First-principles data

## Mn4Ni5Sb4 (P-43m), (110) surface
RPBE results
remark: on the Mn2Ni3Sb2 side of (110), nearest to Mn and Ni
activation barrier Ea for dissociating gaseous CO on the surface, calculated with the RPBE functional: 1.17 eV
dissociation barrier of adsorbed CO (RPBE): 2.56 eV
CO dissociation TS energy (RPBE): 1.17 eV
RPBE dissociative adsorption energy of CO (adjacent fragments): -0.60 eV